{"compound": "Sr2PdZn4Ga3", "space_group": "P-4m2", "method": "r²SCAN", "absorptive part of the interband relative permittivity at 0.5 eV": 76, "absorptive part of the interband relative permittivity at 0.75 eV": 50, "absorptive part of the interband relative permittivity at 1 eV": 29, "absorptive part of the interband relative permittivity at 1.25 eV": 26, "absorptive part of the interband relative permittivity at 1.5 eV": 23, "absorptive part of the interband relative permittivity at 2 eV": 16}